First-principles data

Within DFT (PBEsol), Ba3MnBi2O9 (P-3m1) is found to have a volume of 14.6 Å³/atom. Within hybrid DFT (HSE06), YTeS (Cm) is found to have an average Te-site bond length (first coordination sphere) of 2.976 Å.